According to r2SCAN+D4, a freestanding sheet of AlIn4GaS6 (remark: doubtful) has an electron affinity of 4.17 eV.